Computed values

| Crystal | Symmetry | System | Theory | Remark | Surface energy [J/m2] |
|---|---|---|---|---|---|
| NiSb2 | Pnnm | (100) surface, 13.1 Å film | DFT-LDA | doubtful: it includes the strain energy of another functional's geometry | 1.43 |
| FeB4 | Pnnm | (010) surface, 7.9 Å film | MACE-MPA-0 (machine-learned potential) | - | 3.09 |
| HfZrO4 | P21 | (100) surface, 10.1 Å film | AM05 | - | 1.81 |
| InTe | C2/m | (010) surface, 6.7 Å film | PBE+D3(BJ) | doubtful: it includes the strain energy of another functional's geometry | 0.60 |